crystal, space group, functional, hydrogenic donor binding energy [meV], hydrogenic donor radius [angstrom], effective static dielectric constant seen by a point charge
Ba2ZnTeO6, Fm-3m, r2SCAN meta-GGA, 12.2, 32.0, 18.3